Simulation summary

With rev-vdW-DF2//r²SCAN+rVV10, we obtain for the reaction Y* + F* + H2(g) → YH* + HF(g) at a top Y atom (originally bonded to 3 O and 3 F) on F-terminated bixbyite Y2O3(111) (3.1 F nm⁻²) (1.94 nm² surface cell) (remark: not checked against measurements) a ligand-uptake reaction energy of 2.38 eV.

Calculations on an O atom (in O3Ru; bonded to Ru, and to 2 Si of the surface) of reacted RuO4 (split into O2Ru (on Ge and Si), O (on Ge and Si) and O (on Si)) on Cl:Si0.5Ge0.5(100)-(2×1) with both atoms of every dimer singly Cl-terminated (areal coverage of 0.82 per square nanometer) with HSE06 ΔSCF on r²SCAN+rVV10 geometries (remark: not checked against measurements; one random arrangement of the alloy; other products may be lower) yield an O 1s binding energy shift relative to O bonded to Ru in gas-phase RuO4 of -1.44 eV.

Calculations on one Ar atom in a-CaMgSi2O6 (energetically preferred site in one glass model, centered 2.84 Å from the nearest atom of the unperturbed network, closest approach Ar–O at 2.93 Å, guest at rest) with r²SCAN+rVV10 (remark: a learned potential made the glass) yield an ω_harm of the guest (highest mode, fixed host) of 130 1/cm, a 2nd highest harmonic frequency of the guest (host atoms fixed) of 70 1/cm and a 3rd highest harmonic normal-mode frequency of the gas species with the glass network fixed of 60 1/cm.

With DFT (r2SCAN), we obtain for an O atom (bonded to 1 In and 2 Ga; 2.84 Å from the defect) at an O vacancy holding one H (charge +1; as H on metal; the missing O was bonded to 2 Ga and 1 Zn; nearest metals Ga at 1.7 Å, Zn at 2.2 Å, Ga at 2.9 Å, Ga at 3.0 Å and Zn at 3.3 Å) in a-InGaZnO (In:Ga:Zn = 1:2:1) (remark: such values missed their lab check; a learned potential made the glass; includes a lasting rearrangement of the glass) a nuclear quadrupole coupling constant C_Q of ¹⁷O of 6.01 MHz and an asymmetry ηQ of the quadrupole coupling tensor of 0.57.

Calculations on Ca(Ga) in gallium nitride GaN (charge 0, spin 1/2, about Cs symmetry, nucleus: Ga with 4 N at 1.93 to 1.96 Å, 1.96 Å from the atom with the most spin, mean of 2 alike) with PBEsol on HSE06 geometries yield a ⁶⁹Ga nuclear quadrupole coupling eQV_zz/h of 13.4 MHz and a ∫(ρ↑ − ρ↓) dV over the atom's Voronoi cell of -0.002 electrons.

With RPBE, we obtain for a 4-atom Fe cluster on Rh(111) (lowest form found, unreacted with the surface) (remark: the same calculation in r2SCAN+rVV10 missed its lab check) an Eb/n relative to isolated adatoms (positive = attractive) of 0.21 eV, a ΔE for detaching one adatom to infinite separation on the surface of 0.33 eV, a formation energy per atom with respect to bulk metal of 0.49 eV, a mean adsorption energy per atom relative to free atoms (positive = exothermic) of 3.78 eV and an energy required to break up into separate 2- and 2-atom clusters on the surface of 0.57 eV.

Calculations on an O atom (bonded to 2 In and 2 Zn; 3.04 Å from the defect) at an O vacancy (charge +2; the missing O was bonded to 2 In and 1 Zn; nearest metals Zn at 2.1 Å, In at 2.5 Å, In at 2.5 Å, Zn at 2.6 Å and In at 3.4 Å) in amorphous In-Zn oxide (In:Zn = 5:1) with HSE06 on r²SCAN geometries (remark: such values missed their lab check; a learned potential made the glass) yield a nuclear quadrupole coupling constant C_Q of ¹⁷O of -3.39 MHz.

With DFT (r2SCAN), we obtain for an O vacancy with added 2 F near the interface of amorphous SiO2 on amorphous InGaZnO4 (model 2) (1.2 Å into the a-InGaZnO4 from interface 1) (remark: one site in one model; the defect moves or rebonds away from this site; a nearby site is lower; a lower state of another sort isn't counted; a lower structure may be missing; not checked against measurements) an energy gained by binding 2 separate interstitial F atoms from 7.0 Å into a-InGaZnO4 (positive if bound), EF at the top of the a-InGaZnO4 valence band of 2.76 eV.

Calculations on dissolved Rh in MoP in P-6m2 (rich limits set by the pure elements or spontaneous vacancies, ignoring other compounds) with RPBE on r²SCAN geometries (remark: the same calculation in r2SCAN missed its lab check) yield an activation energy for Mo-vacancy-mediated diffusion at equilibrium under Mo-rich conditions, referenced to the most stable site of 5.51 eV and an equilibrium activation energy Q for diffusion via Mo vacancies in the P-rich limit, measured from its lowest-energy site of 4.25 eV.

Calculations on the aqueous equilibrium [As(C2H4NO2)(OH)5]⁻ ⇌ [AsO3(C2H4NO2)]²⁻ + 2 H2O + H⁺ (ligand, in any protonation state: glycinate) with ωB97M-V/SMD//B3LYP-D4 with 12 explicit outer waters (remark: this method missed its lab check; the method's mean absolute error on like measurements is 1.6 log units) yield a negative base-10 logarithm of the acid dissociation constant at 25 °C of 9.2 and a standard Gibbs free energy of reaction at 25 °C of 52.3 kJ/mol.

Calculations on O_i at the SiO2/GaN interface for both polarities of GaN (0.2 Å into the GaN from interface 1, the Ga face, (0001), of GaN against SiO2, bonded to 4 Ga at charge +2, bonded to 3 Ga at charge -2) with HISS (remark: one site in one model; includes a wider rearrangement of the stack; the defect moves or rebonds away from this site; its depth differs with its charge; the same calculation in HSE06 missed its lab check) yield an E(+2/+1) − EV, with EV of GaN of 1.42 eV and an E(+1/0) − EV, with EV of GaN of 1.77 eV.

With r²SCAN ΔSCF, we obtain for an O atom (bonded to 1 Si at 1.66 Å and 3 W at 2.12 to 2.34 Å; 2.8 Å from the defect's centre; 1.5 Å outside the electrode's outer plane) at interstitial O (1.2 Å outside the electrode's outer plane) in a stack of a-SiO2 between two W(110) contacts (1.8 extra O/nm²) (remark: atoms' shifts narrowly missed their lab check; one small model of the interface; the stack has a lower, rebuilt form) an O 1s binding energy shift with respect to the same atom without the defect of -0.13 eV.

Calculations on the Hf(Si)–N(O) complex in quartz (O2Si) in P3221 (Q = +1, S = 1, ~C1) with PBEsol on HSE06 geometries yield a combined contribution of all hafnium atoms to the net spin magnetisation of -0.02 electrons, a combined contribution of all nitrogen atoms to the net spin magnetisation of 1.74 electrons, a combined contribution of all oxygen atoms to the net spin magnetisation of 0.26 electrons and a combined contribution of all silicon atoms to the net spin magnetisation of 0.02 electrons.

Calculations on gaseous CoCp(py)⁻ (doublet, anion of: (cyclopentadienyl)(pyridine)cobalt) with ωB97M-V//ωB97X-D3(BJ) (remark: spin-contaminated) yield a ΔE_elec (quartet − doublet) of 0.18 eV.

With HSE06-D3(BJ)//r²SCAN+rVV10, we obtain for the reaction O-H* + AlMe3 → O-AlMe2* + CH4 (first ligand exchange) on hydroxylated β-Ga2O3(010) surface (5.8 terminal OH nm⁻², 5.8 bridging OH nm⁻²) (1.37 nm² surface cell) (remark: not checked against measurements) an energy of adsorption before reaction, with negative values for bound states of -1.54 eV, a net reaction energy including product desorption, from separated reactants to separated products of -3.03 eV, a reaction energy for the lowest-energy site found, between separated reactants and separated products of -3.11 eV, a ΔE_rxn from the separated reactants to the adsorbed products, prior to desorption of -3.23 eV and an energy required to desorb the gaseous product of 0.20 eV.

Calculations on dissociation of adsorbed HI into adsorbed H and I on Si-terminated NiSi2(111) precovered with 6.9 I per nm² (surface cell area 1.15 nm²) with harmonic transition-state theory on RPBE//rev-vdW-DF2 (remark: any barrier to entering the layer is left out) yield a log10 of the unblocked reaction probability per gas-surface encounter at 300 °C (no blocking by the layer) of -10.6.